Computed values

| formula | case | functional | remark | initial-state O 1s binding-energy shift (relative to its element's mean in the defect-free film) [eV] | initial-state O 1s binding-energy shift (relative to the same atom without the defect) [eV] |
|---|---|---|---|---|---|
| low-density a-InGaZnO4 model with ρ = 4.75 g·cm⁻³ | O atom (bonded to 1 In and 3 Zn; 3.86 Å from the defect) at interstitial H (charge -1; as a hydroxyl; nearest metals Zn at 2.4 Å, In at 2.5 Å, Zn at 2.5 Å, Zn at 2.9 Å and Ga at 3.1 Å) | r²SCAN | not checked against measurements; a learned potential made the glass; metals trap two of the electrons, and in HSE06 such forms are almost never as stable as charge +1; without the cell's charged background, about 0.2 eV higher per unit of positive charge; with the core hole its sign may differ | -0.34 | 0.21 |